First-principles data

| Crystal | Case | Functional | Remark | q (E_VBM ≤ E_F ≤ E_CBM, In₀.₅Ga₀.₅As) [e] |
|---|---|---|---|---|
| interstitial O close to the interface of Al₂O₃ on the As-terminated (001) surface of In₀.₅Ga₀.₅As | 0.2 Å into the In0.5Ga0.5As from interface 1, the upper As-terminated (001) face of In0.5Ga0.5As against Al2O3, bonded to 1 Al + 1 As at charge +2, bonded to 1 Al + 1 As at charge 0 | HSE06 | one site in one model; shallow levels aren't counted; includes a wider rearrangement of the stack | 0.00 |